DFT results

## In₄AgAu₃As₈ (space group P1̄)
PET-MAD-S 1.6 (machine-learned potential) results
remark: doubtful: it relaxed to a cell whose proportions differ from the given one's by over 8%
V/N: 22.7 Å3/atom

## MgYHgTl (space group Imm2)
PET-MAD-S 1.6 (machine-learned potential) results
V/N: 23.8 Å3/atom